DFT results

| Crystal | Space group | Case | lab value | Theory | Result |
|---|---|---|---|---|---|
| Tb<sub>4</sub>MnNi<sub>3</sub>Si<sub>4</sub> | Pm | - | - | r²SCAN | theoretical density 7.73 g/cm^3; ΔE vs. competing phases 15 meV atom⁻¹; DOS at the Fermi level 0.42 per eV per atom |
| BiTeI | Pnma | - | - | r²SCAN with spin-orbit coupling | spin splitting at the top of the valence band with the r2SCAN meta-GGA 0.000 meV; Rashba spin-orbit coupling strength at the top of the valence band in r2SCAN 0.00 eV Å; r²SCAN spin-splitting energy ΔE at the CBM 0.000 meV; Rashba parameter at the conduction band minimum (r2SCAN) 0.00 eV Å; ΔE<sub>valley</sub> (VBM, r2SCAN) 0.000 meV |
| Co5Se4I2 | P-4m2 | - | - | r²SCAN+rVV10 | theoretical density 5.65 g/cm^3; ΔE vs. competing phases 93 meV atom⁻¹; cohesive energy (E<sub>coh</sub>) 3.71 eV atom⁻¹ |
| Zn3PBr3 | Pm | - | - | r²SCAN+rVV10 | average volume per atom 25 Å^3/atom |
| aluminum phosphide | I-43d | - | AlP (F-43m): smallest direct gap = 3.6 eV (298 K) | HSE06 | calculated direct gap E<sub>g</sub>^dir 1.78 eV |
| RbPdCrF<sub>6</sub> | F-43m | - | - | PBE | theoretical density 4.16 g/cm^3; ΔE vs. competing phases 89 meV atom⁻¹; cohesive energy (E<sub>coh</sub>) 3.89 eV atom⁻¹; DOS at the Fermi level 0.94 per eV per atom |
| TlSbO<sub>3</sub> | I4<sub>1</sub>32 | - | - | HSE06 | calculated direct gap E<sub>g</sub>^dir 3.16 eV |
| CsRbCaSi<sub>4</sub> | P2<sub>1</sub>/m | start: r²SCAN | - | GW (G0W0@r²SCAN) | calculated band gap E<sub>g</sub> 2.5 eV |